Computed values

DFT (r2SCAN) run on one added water molecule (whole or as two hydroxyls) in amorphous Ga-Zn oxide (Ga:Zn = 2:1), at a site beside a void where it rests at charge 0 as two hydroxyls, with O bonded to Zn at 2.03 Å, Zn at 2.10 Å, Zn at 2.11 Å, and O bonded to Ga at 1.88 Å, Zn at 2.09 Å, Fermi level at the conduction band minimum, against water vapour (remark: a learned potential made the glass; not checked against measurements, and a related check on crystals missed; without dispersion; one site in one model) finished: energy of formation for charge state 0 = -0.92 eV
DFT (r2SCAN) run on O-site N dopant in a-InGaZnO4, O site with Ga–O = 1.91 Å and In–O = 2.14, 2.26, 2.33 Å before defect formation, E_F = E_CBM, chemical potentials from ½N2 and ½O2 (remark: a learned potential made the glass; not checked against measurements, and a related check on crystals missed; one site in one model; the holes would rather be in the valence band) finished: energy of formation for charge state +1 = 6.26 eV
optB88-vdW//rev-vdW-DF2 run on AlCl4 on Al-terminated Al3Ti(110) (remark: the same calculation in rev-vdW-DF2 missed its lab check; some starts fell apart, so it may be short-lived) finished: ΔE_f (vs. Al(s), HCl(g), H2(g)) = -6.49 eV
RPBE//rev-vdW-DF2 run on CH3NH/Ir(111) adsorption system (remark: the same calculation in rev-vdW-DF2 missed its lab check) finished: reaction energy to form it from the gases CH4, NH3 and H2 = 1.22 eV
optB88-vdW//rev-vdW-DF2 run on H* on Mo(110) with 8.0 pre-adsorbed O* per nm², 1.12 nm² surface supercell (remark: the same calculation in rev-vdW-DF2 missed its lab check on clean surfaces) finished: E_form (ref. H2(g)) = -0.41 eV, E_ads − E_ads(clean surface), positive if weaker = 0.26 eV
rev-vdW-DF2 run on cyclo[C(CCH2)CHCH(O)CHCH](ads) on Ru(10-11) (remark: this method missed its lab check) finished: reaction energy to form it from the gases CH4, H2O and H2 = 5.60 eV
RPBE//rev-vdW-DF2 run on CH2NC/W(110) adsorption system (remark: the same calculation in rev-vdW-DF2 missed its lab check) finished: reaction energy to form it from the gases CH4, NH3 and H2 = 2.85 eV
r²SCAN+rVV10//rev-vdW-DF2 run on CH3CH2CH2CH(ads) on Si-terminated WSi2(112), tetragonal phase (remark: the same calculation in rev-vdW-DF2 missed its lab check) finished: energy of formation from CH4(g) and H2(g) = 2.48 eV
hybrid DFT (HSE06) run on amorphous indium gallium zinc oxide (In:Ga:Zn = 3:1:1 in atomic ratio) with interstitial fluorine, fluoride site at q = -1, F–In bond lengths 2.23, 2.34 and 2.53 Å, E_F at the CBM, referenced to ½F2 (remark: a learned potential made the glass; not checked against measurements; one site in one model) finished: energy of formation for charge state -1 = -2.89 eV
HISS run on oxygen vacancy near the a-HfO2/a-InGaZnO4 interface, 1.8 Å deep in a-HfO2 from interface 1, bonded to 3 Hf, for E_F at the valence band edge of a-InGaZnO4 and O2 molecules as the reservoir (remark: one site in one model; a charge may be bound only by the small cell; not checked against measurements) finished: formation energy for a defect charge of 0 = 6.43 eV
HISS run on peroxy linkage formed by self-trapped holes (charge state +2) in an amorphous oxide of In and Ga in the atomic ratio 1:5, on atoms within a few Å of an O site at the VBM, initially bonded to Ga (1.86 Å), In (2.03 Å) and In (2.13 Å), E_F at the CBM, relative to the pristine film (remark: a learned potential made the glass; not checked against measurements, and a related check on crystals missed; one site in one model) finished: energy of formation for charge state +2 = 4.89 eV
DD-PBE0 run on N_O in amorphous In-Ga-Zn-O (In:Ga:Zn = 10:1:1), O site with Ga–O = 1.86 Å and In–O = 2.18, 2.24, 2.28 Å before defect formation, E_F = E_CBM, chemical potentials from ½N2 and ½O2 (remark: a learned potential made the glass; not checked against measurements, and a related check on crystals missed; one site in one model) finished: energy of formation for charge state +1 = 5.81 eV, energy of formation for charge state -1 = 3.45 eV
rev-vdW-DF2 run on Ti(N(CH3)2)(NH3)Cp adsorbed on N/Ti-terminated TiN(100) (remark: this method missed its lab check) finished: formation energy relative to Ti(s), CH4(g), NH3(g) and H2(g) = 4.46 eV
hybrid DFT (HSE06) run on vacant N site near the junction of Si3N4 with the (001) surface of Si, 2.4 Å into the a-Si3N4 layer from interface 1, bonded to 3 Si, E_F at E_V(Si), reference: N2 molecules (remark: one site in one model; includes a wider rearrangement of the stack; not converged with the cell's size; not checked against measurements) finished: formation energy for a defect charge of +1 = 2.81 eV
rev-vdW-DF2 run on Cp adsorbed on Co/Si-terminated CoSi(100) (remark: this method missed its lab check) finished: energy of formation from CH4(g) and H2(g) = 4.79 eV
hybrid DFT (HSE06) run on H_i near the a-Al2O3/a-InGa3Zn2O8 interface, 0.6 Å from interface 1 in a-InGa3Zn2O8, bonded to 1 O for q = +1 and to 1 Zn for q = -1, E_F at the VBM of a-InGa3Zn2O8, relative to H2 molecules (remark: one site in one model; its depth differs with its charge; not checked against measurements) finished: formation energy for a defect charge of +1 = -3.33 eV